Simulation summary

CdLiP [Pnma]; r2SCAN; atomic volume 19.1 A^3/atom
Cd2Fe3O8 [C2]; r2SCAN; atomic volume 11.4 A^3/atom
Ag5CdMg4 [P4/mmm]; r2SCAN; atomic volume 18.1 A^3/atom
K4Ra2PbAs4 [P63cm]; r2SCAN+rVV10; atomic volume 36.5 A^3/atom